Calculated properties

orthorhombic YAu3(001) (space group Pmmn), 5.1 Å slab / MVS / electronic density of states near the Fermi level (within about 0.2 eV): 0.386 states/eV per atom